r2SCAN+D3(BJ)-ATM run on LaScSe2O2 (Aea2) (remark: doubtful: the cell and its end members may not have kept one structure) finished: alloy formation enthalpy from the Cmce parent compounds ScSeO and LaSeO = 56.34 meV atom⁻¹
LDA run on La3ScSe4O4 (C2) (remark: doubtful: it includes the strain energy of another functional's geometry) finished: alloy formation enthalpy from the Cmce parent compounds ScSeO and LaSeO = 24.23 meV atom⁻¹